First-principles data

compound	space group	case	method	remark	result
cubic Y2O3	Ia-3	Al on Y's site next to Si on Y's site, charge +1, on the Y site with 6 O at 2.28 Å and the Y site with 6 O at 2.25 to 2.33 Å, atom: Si with 4 O at 1.66 to 1.69 Å, part of the defect	PBEsol ΔSCF on r2SCAN geometries	such values missed their lab check; the frozen core may make Si's shifts 10 to 20% too large	Si 2p binding energy minus that of silicon substituting for yttrium in charge state +1 -0.17 eV
oxygen interstitial near the heterointerface of an amorphous Al2O3 film on amorphous In3GaZn2O8	-	2.4 Å into the amorphous In3GaZn2O8 from interface 1, bonded to 2 Ga + 1 O at charge +2, bonded to 2 Ga + 1 Zn at charge -2	r²SCAN	one site in one model; a metastable level in HSE06; the glass itself may hold the carrier; the defect moves or rebonds away from this site; its depth differs with its charge; the same calculation in HSE06 missed its lab check	ε(0/-1) − E_VBM, a-In3GaZn2O8 0.94 eV
amorphous form of Ga2O3	-	O atom (bonded to 3 Ga; 2.97 Å from the defect) at an O vacancy (charge +2; the missing O was bonded to 3 Ga; nearest metals Ga at 2.0 Å, Ga at 2.2 Å, Ga at 2.6 Å, Ga at 3.1 Å and Ga at 3.4 Å)	HSE06 on r2SCAN geometries	such values missed their lab check; a learned potential made the glass	¹⁷O quadrupolar coupling constant C_Q 4.65 MHz
decomposition of adsorbed CH3C(C)(O)O to adsorbed CH3C(O)O and adsorbed atomic carbon on the Ir(100) surface	-	-	r2SCAN+rVV10//rev-vdW-DF2	the same calculation in rev-vdW-DF2 missed its lab check	forward barrier E_a,fwd, referenced to the adsorbed reactant 0.37 eV
amorphous InGaZnO4	-	O atom (bonded to 1 In and 2 Ga; 3.47 Å from the defect) at an O vacancy holding one H (charge -1; as H on metal; the missing O was bonded to 1 In, 2 Ga and 1 Zn; nearest metals Ga at 1.5 Å, Zn at 1.7 Å, In at 2.4 Å, Ga at 2.5 Å and Ga at 2.9 Å)	r²SCAN	such values missed their lab check; a learned potential made the glass; it may ionize in a larger cell; metals trap two of the electrons, and in HSE06 such forms are almost never as stable as charge +1	¹⁷O quadrupolar coupling constant C_Q 4.42 MHz; electric field gradient asymmetry parameter 0.49
monoclinic hafnium oxide	P2_1/c, no. 14	Zr_Hf-In_Hf complex, charge +1, spin 1, about C1 symmetry, nucleus: Zr with 7 O at 2.04 to 2.22 Å, part of the defect, 2.15 Å from the atom with the most spin	PBEsol on HSE06 geometries	the sign means little, as η is near 1	quadrupolar coupling constant of ⁹¹Zr -6.20 MHz
layer of (001)-oriented m-HfO2 with an amorphous SiO2 underlayer	-	Hf atom (bonded to 6 O at 2.00 to 2.18 Å; 2.3 Å from the defect's centre; 1.1 Å into the monoclinic HfO2 from the interface) at an O vacancy (charge +2; 0.6 Å into the amorphous SiO2 from the interface) in a stack	PBEsol ΔSCF on HSE06 geometries	atoms' shifts narrowly missed their lab check; one small model of the interface; atoms move off their sites; the frozen core made Hf's shifts 21% too large in test molecules	Hf 4f CLS vs. the same atom with the defect absent 0.71 eV; initial-state part of the defect-induced Hf 4f BE shift (same atom, with vs. without the defect) 0.75 eV; Hf 4f chemical shift due to final-state effects, relative to the same atom in the defect-free system -0.04 eV
HF/HCl-driven Si-O bond-breaking step of Si(OH)2-O within the strained SiO2 model ring Si(OH)2O(SiH2O), in water	-	3 further explicit waters, etchant at 1 mol/L, its parts already together, associative path	DLPNO-CCSD(T)/CBS//B3LYP-D4 plus ωB97M-V/SMD solvation	this method missed its lab check; a structure keeps a stray imaginary mode	Gibbs free energy of the intermediate (adduct) relative to the separated reactants at 25 °C -21.7 kJ mol⁻¹
GaN(0001), with OH on three in four of the top Ga atoms and H2O on the rest, after adsorbing 3.8 HCl per nm²	-	removal of one surface atom as GaCl3(g), 1.05 nm² cell	rev-vdW-DF2//r2SCAN+rVV10	not checked against measurements; a rebuilt layer, which a real surface needn't reach; an upper bound; the polar slab has an unscreened field; the starting surface has a lower form	lowest removal energy found among the sites, with any ligands supplied by the surface 4.24 eV
reaction SiH3Cl* → SiH3* + Cl* on Si-terminated PtSi(011) (axes b < a < c) precovered with 6.3 Cl per nm²	-	1.58 nm² cell	r2SCAN+rVV10//rev-vdW-DF2	not checked against measurements; the layer rearranges into a higher form than its reference, and a lower one may exist; the surface itself rearranges	reaction energy at infinite separation of the adsorbed species 0.59 eV
initially clean (100) surface of NbN after 10.3 N per nm² have each been replaced by 3 F	-	removal of one surface atom as NF3(g), 0.78 nm² cell	r2SCAN+rVV10	not checked against measurements; a rebuilt layer, which a real surface needn't reach; an upper bound; the slab may be too thin	lowest removal energy found among the sites, with any ligands supplied by the surface 14.62 eV
MoCl5 adsorbed on bare Ti(0001)	-	coverage 0.84 per nm², intact	vdW-DF2	at best metastable, as a reacted form is lower in r2SCAN+rVV10	shortest Mo_ads–Ti_surf bond distance 2.61 angstrom